DFT results

vdW-DF2 gives ZrNbZn6 [Cmmm] (atomic ordering with Cmmm symmetry) (remark: doubtful: it includes the strain energy of another functional's geometry) a formation energy of -0.10 eV per atom.
r2SCAN+SOC gives Zr4Au4AlGa3 [P-43m] a volume of 20.5 Å³ per atom.
PBEsol gives Cd5MgS5Te [P3m1] a lowest optical phonon at the zone centre (negative if imaginary) of 22.71 cm⁻¹.
PBEsol predicts that Ba5LiZn4 [P4/mmm] has a volume of 33.3 Å³ per atom.